Crystal & Symmetry & System & Functional & Remark & Result \\
\hline
Al6PAs5 & Pm & - & PBEsol & - & formation energy -0.5 eV per atom \\
tetragonal Ba2ZrNbO6 & P4/mmm & -1% [100] uniaxial strain & PBE & - & lattice constant c 8.381 Å; density 6.362 g/cm³; mean distance to the nearest neighbour 2.237 Å; shortest distance from O to its first shell of neighbours 2.046 Å; longest distance from O to its first shell of neighbours 2.144 Å; mean transverse strain 0.232 % \\
cubic Mg7Ta & Fm-3m & - & r2SCAN & - & calculated band gap 0.0 eV \\
SnSiO4 & P63mc & on the lattice of GeSiO4 & MS2 & - & calculated smallest direct gap 4.701 eV \\
VSi & Cmmm & - & PBE & - & volume 13 Å³ per atom \\
tetragonal TaWO4 & P-42_1m & - & PET-OMat-S (machine-learned potential) & doubtful: it relaxed to a cell whose proportions differ from the given one's by over 8% & volume 13 Å³ per atom \\
Cu5S3Se2 & R3m & - & MACE-MPA-0 (machine-learned potential) & - & elastic constant C44 16.83 GPa \\
trigonal Ta2TiCo9 & P-3m1 & +1.2% [0001] uniaxial strain & PBE & - & volume 12 Å³ per atom \\
triclinic Ca2MgH4P2O10 & P-1 & biaxially strained by +2% in the (001) plane & PBE0@PBE & - & calculated band gap 8.1 eV \\
hexagonal Co5Ge3C & P6_3/mcm & - & PBE & - & volume 11 Å³ per atom \\
trigonal NbMoS4 & P-3m1 & - & PBE+D3(BJ) & - & formation energy -1.1 eV per atom \\
orthorhombic HfTiSi2 & Cmmm & - & r2SCAN & - & volume 16 Å³ per atom \\